r²SCAN+rVV10 gives Co3IrTe8 (space group C2/m, no. 12) a closest atomic contact between neighboring layers of 3.52 angstrom.